Computed values

InAlAs2 in P3m1, (11-20) surface, 8.3 Å film; PET-MAD-S 1.6 (machine-learned potential); γ_surf: 0.58 J/m2